ωB97M-V//ωB97X-D3(BJ) gives gaseous FeH(CO)2 (name: dicarbonylhydridoiron) (remark: spin-contaminated) a contribution of iron 3d atomic orbitals to the molecular orbital holding the excess electron in the relaxed anion of 80 %, a contribution of carbon 2p atomic orbitals to the molecular orbital holding the excess electron in the relaxed anion of 12 %, a contribution of oxygen 2p atomic orbitals to the molecular orbital holding the excess electron in the relaxed anion of 8 % and an rms radius of the anion orbital holding the extra electron after geometry relaxation of 1.3 Å.
ωB97M-V//ωB97X-D3(BJ) gives gaseous Fe(dmbd)(CO)2 (name: dicarbonyl(2,3-dimethylbutadiene)iron) a contribution of iron 3d atomic orbitals to the molecular orbital holding the excess electron in the relaxed anion of 47 %, a contribution of carbon 2p atomic orbitals to the molecular orbital holding the excess electron in the relaxed anion of 33 %, a contribution of oxygen 2p atomic orbitals to the molecular orbital holding the excess electron in the relaxed anion of 16 % and an rms radius of the anion orbital holding the extra electron after geometry relaxation of 1.7 Å.
ωB97M-V//ωB97X-D3(BJ) predicts that gaseous Fe(CO)(NO) (name: carbonyl(nitrosyl)iron) (remark: spin-contaminated) has a contribution of iron 3d atomic orbitals to the molecular orbital holding the excess electron in the relaxed anion of 39 %, a contribution of carbon 2p atomic orbitals to the molecular orbital holding the excess electron in the relaxed anion of 28 %, a contribution of oxygen 2p atomic orbitals to the molecular orbital holding the excess electron in the relaxed anion of 18 %, a contribution of nitrogen 2p atomic orbitals to the molecular orbital holding the excess electron in the relaxed anion of 8 %, a fraction of the relaxed anion's excess-electron orbital outside the occupied free-atom shells of 6 % and an rms radius of the anion orbital holding the extra electron after geometry relaxation of 1.7 Å.